Calculated properties

monoclinic LaLuNb₂O₈ (#5)
functional: DFT-LDA
hole mass (harmonic mean over directions): 1.776 m_e

MoSeTe, 2D sheet, uniaxial ΔL/L0 = -0.75% along the in-plane direction orthogonal to a shortest lattice vector
functional: revPBE
hole mass (harmonic mean over directions): 0.822 m_e
energy relative to the unstrained cell: 0.602 meV/atom
uniaxial stress, positive in tension: -0.666 N/m

Cd2TeSe (P-4m2), -3.6% biaxial strain in the (110) plane, other dimensions held
functional: r2SCAN meta-GGA
hole mass (harmonic mean over directions): 0.226 m_e
energy relative to the unstrained cell: 27.08 meV/atom
mean in-plane stress, positive in tension: -4.076 GPa

rock-salt SrSe (Fm-3m)
functional: DFT (PBE)
hole mass (harmonic mean over directions): 0.433 m_e